First-principles data

cleavage of the Ge–Si bond by aqueous HF2⁻ in the GeHF2-SiH3 cluster model of SiGe, 3 further explicit waters, etchant at 1 mol/L, associative path by LC-ωPBE-D3(BJ)/SMD//B3LYP-D4 (remark: this method missed its lab check; no saddle was found, so a constrained structure stands in for it) => Gibbs energy of the first transition state relative to the separated reactants (Ge-F forms and H transfer, 25 °C) 33.5 kJ/mol
aqueous cleavage of the Si-H bond of Si(OH)-H on an edge of a ten-atom cage cut from silicon and capped with H, as on a (100) face (a cluster model of silicon) by water, 3 further explicit waters, in pure water, associative path by LC-ωPBE-D3(BJ)/SMD//B3LYP-D4 (remark: this method missed its lab check; in ωB97M-V/SMD it lies below a neighboring minimum, so is no barrier from that side) => Gibbs energy of the first transition state relative to the separated reactants (Si-O forms and 2 H transfers, 25 °C) 90.1 kJ/mol